DFT results

cubic V6IrGa (Pm-3), neutral vanadium antisite on the Ir site, 32 atoms per supercell, pure elements as reference | DFT-PBEsol | E_f 1.9 eV
tetragonal TiTaSb(100) (I4/mmm), 4.0 Å thick film | r2SCAN+SOC | E_vac − EF 4.2 eV
triclinic InSnSe3(001) (P-1), 21.6 Å thick film | DFT-PBEsol | E_vac − EF 5.2 eV
CsAgCl3 (I4/mmm), neutral Cl vacancy (5-fold site), 40-atom cell, from the pure elements | SevenNet-l3i5 (machine-learned potential) | E_f 1.0 eV
monoclinic Ti2ZnGa3 (P2/m) | HSE12s | volume 15 Å³ per atom
monoclinic CaYSc2Se4 (P2/m), neutral Se vacancy (next to 1 Ca, 3 Sc and 2 Y), supercell size: 32 atoms | r2SCAN+SOC | average DOS within approximately ±0.4 eV of the Fermi level 0.519 states/eV per atom
monoclinic Fe4Pt2Pd2Ni (C2/m) | DFT-PBEsol | calculated bandgap energy 0.0 eV
monoclinic Mg5Au6Ga (C2/m), neutral Au vacancy (next to 6 Au, 2 Ga and 6 Mg), 24 atoms per supercell, pure elements as reference | DFT (r2SCAN) (remark: doubtful) | E_f 0.8 eV
tetragonal CrAl4 (I4/m) | DFT (r2SCAN) (remark: doubtful: it relaxed to a cell whose proportions differ from the given one's by over 8%) | net magnetic moment μ 0.5 Bohr magnetons per atom
Y6RuI10 (P-1), neutral O interstitial, 34-atom cell | MS0 | net spin magnetic moment per cell 0.001 μ_B | largest on-site spin moment 0.198 μ_B
tetragonal PtNi2Cu3Al6 (I4mm) | hybrid DFT (HSE06) | bulk modulus K 148 GPa
ScGaAl6N8 (Pm), neutral Al vacancy (site 1 of 6), 32-atom cell, from the pure elements | hybrid DFT (HSE06) (remark: doubtful: the cell, or its vacuum, may be too small for this result) | E_f 8.6 eV
B6AlInSb6As2 (Fmm2) | MACE-MPA-0 (machine-learned potential) | bulk modulus K 96 GPa
orthorhombic Ag12InAu3 (Fmm2) | DFT (r2SCAN) | formation energy from the elements -0.1 eV/atom
La6C2BiSb (Fm-3m) | DFT (r2SCAN) | formation energy from the elements -0.7 eV/atom
tetragonal YZn6Ga2 (P4/mmm), Ti dopant on an Y site, substitution level 1/4 | DFT (r2SCAN) | length of lattice vector a 3.959 angstrom | unit-cell parameter c 9.194 angstrom | ⟨d⟩ from the doped site to its 16 NNs 3.216 angstrom | relative change in volume per atom -1.581 %